{"compound": "Sr₃La₃AgCo₇O₂₁", "space_group": "R3", "method": "r2SCAN", "density [g/cm³]": 6.59, "energy above competing phases [meV/atom]": 94, "cohesive energy [eV/atom]": 5.23, "states at Fermi level [per eV per atom]": 0.13}
{"compound": "ordered CrMn₂Ge₀.₅Si₀.₅C", "space_group": "Amm2", "method": "r2SCAN", "volume [Å³ per atom]": 11.6}
{"compound": "InSn₃Sb", "space_group": "C2/m", "system": "(601̄) surface", "method": "r2SCAN+rVV10", "work function [eV]": 4.44}
{"compound": "CaAgCoF₆", "space_group": "C2", "method": "r2SCAN+U", "calculated least direct gap [eV]": 0.31}
{"compound": "YVCo₃", "space_group": "P3̄m1", "method": "r2SCAN", "remark": "the magnetic order is undecided", "largest atomic moment [μB]": 1.88, "magnetisation [T]": 0.33, "size of the spin polarisation at Fermi level [%]": 2}
{"compound": "Cu₂ZnNiO₅", "space_group": "P2/m", "method": "r2SCAN+U", "remark": "the magnetic order is undecided", "largest atomic moment [μB]": 1.65, "magnetisation [T]": 0.07, "lead of parallel spins over the best other order [meV per magnetic atom]": -51}
{"compound": "Cu₃NiO₆", "space_group": "R3̄", "method": "r2SCAN+U", "calculated band gap [eV]": 0.00}
{"compound": "MgGeBi₂", "space_group": "I4̄2d", "system": "(112) surface", "method": "r2SCAN+rVV10", "surface energy [J/m²]": 0.48}
{"compound": "ScCo₂In", "space_group": "Fm3̄m", "system": "double counting: fixed, bands: pbesol, kelvin: 600", "method": "PBEsol+DMFT at 600 K with a fixed double counting", "magnetic ions' share of the states at the poorer edge of the gap by DMFT, taken as 0 if there is no gap or a wide band sets it [%]": 0.00}
{"compound": "AuZn2Bi", "space_group": "P21/m", "method": "r2SCAN+rVV10", "formation energy [eV per atom]": -0.12}
{"compound": "LuCuO3", "space_group": "P6122", "method": "HSE06", "bulk modulus in HSE06 [GPa]": 170, "shear modulus in HSE06 [GPa]": 73, "Young's modulus in HSE06 [GPa]": 191}
{"compound": "BaSrYCu₄O₈", "space_group": "Amm2", "system": "(102) surface", "method": "r2SCAN", "surface energy [J/m²]": 0.94}